At the r²SCAN level, TaO(AsO4) in P4/n shows a formation energy from the elements of -2.2 eV per atom.